Formula; Symmetry; Case; Functional; Remark; Result
Ag4Cd2MgSn; R-3m, No. 166; -1.5% uniaxial strain along [0001], other dimensions held; DFT (PBE); -; "mean distance to the nearest neighbour 2.868 Å; shortest distance from Sn to its first shell of neighbours 2.971 Å; longest distance from Sn to its first shell of neighbours 2.988 Å"
GeO2Sn; -; two-dimensional (2D) nanosheet; DFT (PBEsol); -; "mean distance to the nearest neighbour 2.042 Å; height between the outermost atoms 2.349 Å; lattice constant a 4.098 Å; lattice constant b 9.756 Å; mean distance from the Ge site to its 4 nearest neighbours 2.077 Å"
HfZrGeTiO8; I-4; on the lattice of HfZrGeSiO8; DFT (PBE); -; "mean distance to the nearest neighbour 1.857 Å; mean distance from the Ti site to its 4 nearest neighbours 1.845 Å"
Pd3Ni3GeSi2; Pm; +3% uniaxial strain along [100], other dimensions held; DFT (PBEsol); -; "mean distance to the nearest neighbour 2.365 Å; shortest distance from Ni to its first shell of neighbours 2.295 Å; longest distance from Ni to its first shell of neighbours 2.871 Å"
Si2CGe; P-4m2; -3% uniaxial strain along [100], other dimensions held; DFT (PBE); -; "mean distance to the nearest neighbour 2.050 Å; shortest distance from Si to its first shell of neighbours 1.957 Å; longest distance from Si to its first shell of neighbours 1.980 Å"
InSb3Te6; -; two-dimensional (2D) nanosheet; DFT (PBE); -; "mean distance to the nearest neighbour 3.011 Å; height between the outermost atoms 7.351 Å; lattice constant a 4.319 Å; lattice constant b 7.440 Å; mean distance from the In site to its 6 nearest neighbours 3.053 Å"
niobium dioxide (NbO2); I41/amd, No. 141; +3% biaxial strain in the (001) plane, other dimensions held; DFT (PBEsol); -; "mean distance to the nearest neighbour 2.062 Å; shortest distance from Nb to its first shell of neighbours 2.062 Å; longest distance from Nb to its first shell of neighbours 2.118 Å"
Al5As7Ga2; C2, No. 5; +3% biaxial strain in the (100) plane, other dimensions held; DFT (PBEsol); -; "mean distance to the nearest neighbour 2.503 Å; shortest distance from Ga to its first shell of neighbours 2.509 Å; longest distance from Ga to its first shell of neighbours 2.527 Å"
Ga5InTe6; -; two-dimensional (2D) nanosheet, -1.2% biaxial strain in its plane; DFT (r2SCAN); -; "mean distance to the nearest neighbour 2.576 Å; height between the outermost atoms 5.615 Å; shortest distance from In to its first shell of neighbours 2.594 Å; longest distance from In to its first shell of neighbours 2.822 Å"
C5HfTa2V2; Immm, No. 71; +1.6% biaxial strain in the (010) plane, other dimensions held; DFT (r2SCAN); -; "mean distance to the nearest neighbour 2.172 Å; shortest distance from Ta to its first shell of neighbours 2.189 Å; longest distance from Ta to its first shell of neighbours 2.312 Å"
α-manganese telluride; -; +1% uniaxial strain along [1-100], other dimensions held; DFT (PBE); -; "mean distance to the nearest neighbour 2.858 Å; shortest distance from Te to its first shell of neighbours 2.858 Å; longest distance from Te to its first shell of neighbours 2.869 Å"
MoSSe; -; two-dimensional (2D) nanosheet, -2% biaxial strain in its plane; DFT (PBEsol); -; "mean distance to the nearest neighbour 2.423 Å; height between the outermost atoms 3.272 Å; shortest distance from Se to its first shell of neighbours 2.502 Å; longest distance from Se to its first shell of neighbours 2.502 Å"
Cr3Se4; C2/m, No. 12; on the lattice of Cr3Te4; DFT (PBE); -; "mean distance to the nearest neighbour 2.645 Å; mean distance from the Se site to its first shell of neighbours 2.744 Å"
orthorhombic tridymite (SiO2); C2221; +4.5% uniaxial strain along [010], other dimensions held; DFT (PBEsol); -; "mean distance to the nearest neighbour 1.617 Å; shortest distance from Si to its first shell of neighbours 1.614 Å; longest distance from Si to its first shell of neighbours 1.624 Å"
Si2VZr; Pmmm, No. 47; on the lattice of ZrHfSi2; DFT (PBE); -; "mean distance to the nearest neighbour 2.728 Å; mean distance from the V site to its 12 nearest neighbours 2.972 Å"
N2NbTi; P4/mmm, No. 123; -2.4% biaxial strain in the (001) plane, other dimensions held; DFT (PBEsol); -; "mean distance to the nearest neighbour 2.103 Å; shortest distance from N to its first shell of neighbours 2.103 Å; longest distance from N to its first shell of neighbours 2.142 Å"
AsRbSe2Sr3; P4/mmm, No. 123; -3% biaxial strain in the (001) plane, other dimensions held; DFT (r2SCAN); -; "mean distance to the nearest neighbour 3.087 Å; shortest distance from As to its first shell of neighbours 3.076 Å; longest distance from As to its first shell of neighbours 3.152 Å"
CsGaOS; Pmm2, No. 25; on the lattice of CsInOS; DFT (PBE); -; "mean distance to the nearest neighbour 2.364 Å; mean distance from the Ga site to its 2 nearest neighbours 2.058 Å"
tetragonal barium peroxide; I4/mmm, No. 139; +3.6% shear strain between [001] and [100]; DFT (PBE); -; "mean distance to the nearest neighbour 1.903 Å; shortest distance from O to its first shell of neighbours 1.499 Å; longest distance from O to its first shell of neighbours 1.499 Å"
AlB2N3; Cm, No. 8; +2.4% shear strain between [010] and [100]; rev-vdW-DF2; -; "mean distance to the nearest neighbour 1.543 Å; shortest distance from B to its first shell of neighbours 1.480 Å; longest distance from B to its first shell of neighbours 1.492 Å"
N8Si5Zr; I-4, No. 82; on the lattice of GeSi5N8; DFT (PBEsol); -; "mean distance to the nearest neighbour 1.728 Å; mean distance from the Zr site to its 4 nearest neighbours 1.960 Å"
BaHf4O12PbSr2; I4/mmm, No. 139; +1% biaxial strain in the (001) plane, other dimensions held; DFT (r2SCAN); -; "mean distance to the nearest neighbour 2.235 Å; shortest distance from O to its first shell of neighbours 2.045 Å; longest distance from O to its first shell of neighbours 2.082 Å"
wurtzite CdSe; P63mc; +0.75% shear strain between [11-20] and [1-100]; DFT-LDA; -; "mean distance to the nearest neighbour 2.596 Å; shortest distance from Cd to its first shell of neighbours 2.596 Å; longest distance from Cd to its first shell of neighbours 2.601 Å"
cristobalite-type aluminum phosphate; I-4, No. 82; on the lattice of AlAsO4; DFT (PBEsol); doubtful; mean distance to the nearest neighbour 1.568 Å